According to DFT (LDA), graphite (C) (P6₃/mmc) (biaxial ε_∥ = -0.5%, (0001) plane) has an energy relative to the unstrained cell of 1.965 meV/atom and a mean in-plane stress, positive in tension of -6.749 GPa.
At the SevenNet-l3i5 (machine-learned potential) level, wolframite-type ScTaO4 (P2/c) (+1.5% uniaxial strain along [001]) shows an energy relative to the unstrained cell of 1.687 meV/atom and a uniaxial stress, positive in tension of 3.038 GPa.
At the DFT-PBEsol level, YScTa₂O₈ (P2) (biaxial ε_∥ = -0.8%, (001) plane) shows an energy relative to the unstrained cell of 1.424 meV/atom and a mean in-plane stress, positive in tension of -2.053 GPa.
According to rigid-ion Morse (force field), Ba3ZrTi2O9 (P4mm) (+3% uniaxial strain along [100]) (remark: doubtful) has an energy relative to the unstrained cell of 7.602 meV/atom and a uniaxial stress, positive in tension of 5.757 GPa.
At the GFN1-xTB (tight binding) level, 6H-SiC (P63mc) (+2.4% biaxial strain in the (11-20) plane, other dimensions held) shows an energy relative to the unstrained cell of 19.70 meV/atom and a mean in-plane stress, positive in tension of 11.08 GPa.
At the DFT-PBEsol level, InSc₃O₆ (R3) ((0001) plane strained biaxially by +2%, remaining dimensions unchanged) shows an energy relative to the unstrained cell of 13.21 meV/atom and a mean in-plane stress, positive in tension of 8.519 GPa.
At the MACE-MPA-0 (machine-learned potential) level, InAlN2 (P3m1) (-3% uniaxial strain along [0001]) shows an energy relative to the unstrained cell of 8.950 meV/atom and a uniaxial stress, positive in tension of -6.852 GPa.
According to PET-OMat-S (machine-learned potential), tetragonal SrSnO₃ (I4/mcm) (under uniaxial strain of +2.25% in the [001] direction, other dimensions fixed) has an energy relative to the unstrained cell of 5.443 meV/atom and a uniaxial stress, positive in tension of 5.444 GPa.
According to DFT (r2SCAN), Ti₂IrNiSi₂ (P2₁/m) (under uniaxial strain of +1.5% in the [001] direction, other dimensions fixed) has an energy relative to the unstrained cell of 3.226 meV/atom and a uniaxial stress, positive in tension of 5.064 GPa.
At the MACE-MPA-0 (machine-learned potential) level, Hf3Ru3BiAs2 (P3) (+4.5% biaxial strain in the (0001) plane, other dimensions held) shows an energy relative to the unstrained cell of 67.80 meV/atom and a mean in-plane stress, positive in tension of 11.05 GPa.
According to DFT-PBEsol, InGa₃Al₂N₆ (Cm) (-1% uniaxial deformation along [010]) has an energy relative to the unstrained cell of 1.026 meV/atom and a uniaxial stress, positive in tension of -2.732 GPa.
At the DFT-PBEsol level, SiO₂ (P1) (biaxial ε_∥ = -2%, (001) plane) shows an energy relative to the unstrained cell of 3.905 meV/atom and a mean in-plane stress, positive in tension of -1.527 GPa.
According to PET-OMat-S (machine-learned potential), a two-dimensional crystal of HfVSe₄ (uniaxial ε = +1% along the shortest lattice translation) has an energy relative to the unstrained cell of 0.686 meV/atom and a uniaxial stress, positive in tension of 0.590 N/m.
At the DFT-PBEsol level, ordered ZnGa₀.₅In₁.₅O₄ (R3̄m) (biaxial ε_∥ = -2.4%, (0001) plane) shows an energy relative to the unstrained cell of 13.68 meV/atom and a mean in-plane stress, positive in tension of -7.382 GPa.
According to DFT-PBEsol, LiNbO₂ (P6₃/mmc) (biaxial ε_∥ = +0.5%, (112̄0) plane) has an energy relative to the unstrained cell of 0.368 meV/atom and a mean in-plane stress, positive in tension of 1.776 GPa.
At the MACE-MPA-0 (machine-learned potential) level, alpha-Fe₂O₃ (biaxial ε_∥ = +3%, (0001) plane) shows an energy relative to the unstrained cell of 19.22 meV/atom and a mean in-plane stress, positive in tension of 9.665 GPa.
According to SevenNet-0 (machine-learned potential), CSi₃ (P3m1) (biaxial ε_∥ = +0.5%, (0001) plane) has an energy relative to the unstrained cell of 0.242 meV/atom and a mean in-plane stress, positive in tension of 0.554 GPa.
At the PET-OMat-S (machine-learned potential) level, CrMn₂GaN (P4/mmm) (biaxial ε_∥ = -3%, (001) plane) shows an energy relative to the unstrained cell of 23.83 meV/atom and a mean in-plane stress, positive in tension of -13.17 GPa.
At the PET-OMat-S+D3(BJ) (machine-learned potential) level, ordered In₀.₄Al₀.₆As (R3m) (biaxial ε_∥ = -4.5%, (0001) plane) shows an energy relative to the unstrained cell of 44.99 meV/atom and a mean in-plane stress, positive in tension of -6.715 GPa.
According to DFT-PBEsol, Ba₃Si₆N₄O₉ (P3) ((0001) plane strained biaxially by +3%, remaining dimensions unchanged) has an energy relative to the unstrained cell of 17.71 meV/atom and a mean in-plane stress, positive in tension of 6.562 GPa.
According to SevenNet-0 (machine-learned potential), Mn₃Ir₂Al₃ (P6̄m2) (under uniaxial strain of +2% in the [0001] direction, other dimensions fixed) has an energy relative to the unstrained cell of 4.323 meV/atom and a uniaxial stress, positive in tension of 4.394 GPa.
According to PET-OMAD-S (machine-learned potential), ordered W₀.₃₇₅Mo₀.₆₂₅ (C2) (biaxial ε_∥ = -1.2%, (001) plane) has an energy relative to the unstrained cell of 5.767 meV/atom and a mean in-plane stress, positive in tension of -4.955 GPa.
According to DFT-PBE, ordered CoGe₀.₅Si₀.₅ (P2₁) (sheared by +3% between the [001] and [010] axes) has an energy relative to the unstrained cell of 3.336 meV/atom and a shear stress of 3.039 GPa.
According to optB88-vdW, a sheet of SnPtSe4 (+1.5% biaxial strain in its plane) has an energy relative to the unstrained cell of 4.675 meV/atom and a mean in-plane stress, positive in tension of 1.161 N/m.